Computed values

Formula & Space group & System & Theory & Remark & Result \\
\hline
single In atom adsorbed on clean TaC(100) & - & - & r²SCAN+rVV10 & - & closest C separation at the energetically most favourable adsorption site 2.32 Å; height above the topmost atom of the clean surface at the most stable adsorption site 2.27 Å; Bader charge at the preferred adsorption site 0.13 e; absolute Hirshfeld spin moment of the adatom at its most stable site 0.00 Bohr magnetons \\
oxidation of the Ge–Ge bond in the Ge model cluster GeH₂(GeH₃)-GeH₃ by aqueous H₂O₂ & - & oxidation in a single elementary step, 1 molar etchant, 2 more waters included explicitly & PBE0-D3(BJ)/SMD//B3LYP-D4 & this method missed its lab check; another saddle is lower in this method; ωB97M-V's barriers for Ge and SiGe are far above those from measured etch rates & Δ‡G at 25 °C (greatest increase from the reactants or any preceding local minimum) 160.0 kJ mol⁻¹; log10 of the per-bond transition state theory rate in s⁻¹ at 25 °C in 1 M etchant -15.2 \\
cleavage of Si₂H₆* into SiH₃SiH₂* + H* on a NiSi₂(111) slab terminated by Si and pre-covered by 1.7 PF₃ per nm² & - & supercell area of 1.15 nm² & RPBE//rev-vdW-DF2 & the reactant is unbound in this method, so this means little & E_a from the adsorbed reactant 0.69 eV \\
monoclinic gallium sesquioxide & - & defect pair of Sn replacing Ga and Ca replacing Ga, q = 0, 6-fold coordinated Ga site, host Ga–O bond lengths 1.94–2.07 Å & r2SCAN & - & q_Bader(O) for one atom 3.3 Å from the defect center -1.30 e; mean Bader charge on 3 O atoms at 3.4 Å from the defect centre -1.32 e; mean Bader charge on 2 Ga atoms at 4.1 Å from the defect centre 2.00 e \\
3C-carborundum & - & Y replacing Si, charge state q = 0, spin S = 1/2 & r2SCAN & - & off-centre shift of yttrium relative to the lattice site 0.16 Å \\
theta-aluminum(III) oxide & - & defect pair of an O vacancy and Si replacing Al, charge: 0 e, spin: 1/2, sites: Al (CN = 4, mean d(Al–O) = 1.77 Å) and O (CN = 3, mean d(O–Al) = 1.79 Å), approx. symmetry: C1 & r²SCAN on HSE06 geometries & - & total spin population on the Al atoms 0.54 electrons; total spin population on the O atoms 0.31 electrons; total spin population on the Si atoms 0.15 electrons \\
cubic rhodium aluminide (RhAl) & Pm-3m, #221 & Ru replacing Al, Δμ_i ≤ 0 and vacancy E_f ≥ 0 as the only bounds on the rich limits, no limits from other compounds & optB86b-vdW on r²SCAN geometries & not checked against measurements & Ru impurity formation energy in the Rh-rich limit, referenced to bulk Ru 1.63 eV; Ru impurity formation energy in the Al-rich limit, referenced to bulk Ru 3.36 eV \\
amorphous HfO2 between TaN(001) electrodes with 4.8 more O per nm² & - & Hf atom (bonded to 6 O at 2.06 to 2.36 Å and 1 N at 2.51 Å; 2.6 Å from the defect's centre; 2.9 Å into the amorphous HfO2 from the electrode's outer plane) at H on O's site (1.9 Å into the amorphous HfO2 from the electrode's outer plane) in a stack & LAK ΔSCF on r²SCAN geometries & atoms' shifts narrowly missed their lab check; one small model of the interface; the stack has a lower, rebuilt form; includes a wider rearrangement of the stack; atoms move off their sites; the oxide's binding energies are probably too high & ΔE_B(Hf 4f) relative to HfF₄ vapor (solid referred to the Fermi level, vapor to the vacuum level) -7.95 eV \\
InN:O (P6₃mc) with [O] = 8.9×10²⁰ cm⁻³ (2.78% of N sites) & - & periodically repeated neutral dopants, lattice constants fixed at the undoped r2SCAN values & r2SCAN & not checked against measurements & average linear lattice strain if the cell were allowed to relax 0.099 %; lattice strain parallel to c on releasing the cell constraint 0.145 %; eigenstrain perpendicular to the c axis 0.076 %; linear lattice strain per unit dopant concentration 1.11 Å3 \\
amorphous InGaZnO_x (In/Ga/Zn molar ratio 5/1/6) & - & O atom (bonded to 2 In and 2 Zn; 3.34 Å from the defect) at an O vacancy (charge +2; the missing O was bonded to 1 In, 1 Ga and 2 Zn; nearest metals Zn at 1.9 Å, Zn at 2.2 Å, Ga at 2.4 Å, In at 2.6 Å and Zn at 3.1 Å) & r2SCAN & not checked against measurements; a learned potential made the glass; without the cell's charged background, about 0.2 eV higher per unit of positive charge; with the core hole its sign may differ & ΔE_B(O 1s, initial state) with respect to the pristine-film O average 0.02 eV; initial-state O 1s core-level binding energy shift relative to the same atom in the defect-free structure 0.13 eV \\
short-circuited Mo(110)/wurtzite Al₀.₆₇Sc₀.₃₃N(0001)/Mo(110) capacitor & - & 8 cation planes thick, ordered alloy with zigzag chains of the rarer cation, bcc Mo strained to fit the film, single domain, with 1/3 O added for each outermost cation at its top interface, at the top electrode & PBEsol on r²SCAN+rVV10 geometries & the same calculation in r2SCAN+rVV10 missed its lab check; an interface reacted; includes any change in the interface's bonding & change in the interfacial barrier E_C − E_F on ferroelectric switching (P away from minus toward the electrode) 0.14 eV \\
pristine (111) facet of Cu & - & ordered monolayer of the phosphonic acid C12H27O3P (R-PO(OH)2 → RPO3* + H2, R = dodecyl) & BEEF-vdW on rev-vdW-DF2 geometries & not checked against measurements; a small difference, which magnifies errors; at one density or more, the molecules pull a cation off the surface, and may etch it & differential reaction energy per molecule from 4.55 to 5.21 molecules/nm² (negative = favorable) 1.8 eV \\
amorphous In-Ga-Zn oxide (In:Ga:Zn = 2:1:3) & - & O atom (bonded to 1 In and 3 Zn; 3.62 Å from the defect) at an O vacancy holding two H (charge 0; as two H on metals; the missing O was bonded to 3 In and 1 Zn; nearest metals In at 2.0 Å, Zn at 2.3 Å, In at 2.5 Å, In at 2.5 Å and Zn at 2.6 Å) & r2SCAN & such values missed their lab check; a learned potential made the glass & C_Q(¹⁷O) 2.81 MHz; η (EFG) 0.83 \\
m-hafnium(IV) oxide & - & defect pair of Zr replacing Hf and C replacing O, charge -1, spin 1/2, on the O site with 4 Hf at a mean 2.20 Å, about C1 symmetry, nucleus: C with 3 Hf at 2.15 to 2.27 Å and 1 Zr at 2.18 Å, part of the defect and with the most spin & HSE06 & this charge is never the stable one & carbon-13 contact hyperfine coupling 21.1 MHz; ¹³C anisotropic hyperfine parameter b (A∥ = a + 2b) 58.7 MHz; integrated spin magnetization in the atom's Voronoi volume 0.697 electrons; PAW-sphere s spin population of the atom 0.015 electrons; site-projected net spin of p character (PAW sphere) 0.340 electrons \\
elemental silicon (Si) & - & defect pair of a Fe interstitial and Ga on a lattice site, net spin moment: 4 μB for charge +1, 3 μB for charge 0 & r2SCAN & the carrier changes its orbital on the way; from an extrapolated curve; such barriers missed their lab check, and real ones can be far lower & classical electron trapping barrier from configuration-coordinate potential energy curves, defect charge +1 before capture 1.65 eV \\
a-Al₃O₃N & - & reaction Al-N + NH3 → Al-NH2 + H-N of one molecule with one Al-N bond, one typical bond, r(Al–N) = 1.91 Å, CN(attacked Al) = 1 O + 3 N, CN(leaving N) = 4 Al, θ at N = 87°, 113°, 114° relative to the bond & r²SCAN+rVV10 & a learned potential made the glass; other bonds change too; the attacked bond doesn't fully break & zero-point vibrational energy (ZPVE) correction to the saddle-point energy relative to the free molecule and the gas-free glass 0.04 eV; ΔE_ZPE for the reaction (starting from the free gas and the empty glass) 0.11 eV \\